Simulation summary

NbRhSb(100) surface (F-43m), top layer half a layer of Rh, then NbSb
functional: DFT-r2SCAN
mean in-plane tensile surface stress: 1.3 N/m